Calculated properties

| crystal | functional | TS N···C distance (bond cleavage) [Å] | imaginary frequency of the transition state (magnitude, rigid slab) [cm^-1] | net Bader charge on the adsorbate in the activated complex [e] | zero-point energy correction to the forward activation energy [eV] |
|---|---|---|---|---|---|
| surface reaction CH3N(CH3)CH2CHN(CH3)CH3(a) → CH3N(CH3)CH2CH(a) + N(CH3)2(a) on NiSi(010) terminated by both Ni and Si atoms (cell with b < a < c) | rev-vdW-DF2 | 2.21 | 299 | -1.23 | -0.12 |